Simulation summary

LuAlO₃ perovskite | G0W0@r2SCAN | direct QP gap minus fundamental QP gap (G_0W_0 from r2SCAN) 0.00 eV
cesium niobium molybdenum oxide (CsNbMoO₆) (space group Ima2, #46), start: r²SCAN | G0W0@r2SCAN | direct QP gap minus fundamental QP gap (G_0W_0 from r2SCAN) 0.05 eV
double perovskite Ba₂CaMoO₆ | G0W0@r2SCAN | direct QP gap minus fundamental QP gap (G_0W_0 from r2SCAN) 0.05 eV
In3GaP4 (space group I-42m), start: r²SCAN | G0W0@r2SCAN | direct QP gap minus fundamental QP gap (G_0W_0 from r2SCAN) 0.00 eV
trigonal Y₂O₂S | G0W0@r2SCAN | direct QP gap minus fundamental QP gap (G_0W_0 from r2SCAN) 0.10 eV
HgIn2S4 (space group Fd-3m) | G0W0@r2SCAN | direct QP gap minus fundamental QP gap (G_0W_0 from r2SCAN) 0.26 eV
IrPS (space group P2₁3, #198), start: r²SCAN | G0W0@r2SCAN | direct QP gap minus fundamental QP gap (G_0W_0 from r2SCAN) 0.57 eV
zirconium tin sulfide (ZrSnS₃) (space group Pnma, #62), start: r²SCAN | G0W0@r2SCAN | direct QP gap minus fundamental QP gap (G_0W_0 from r2SCAN) 0.00 eV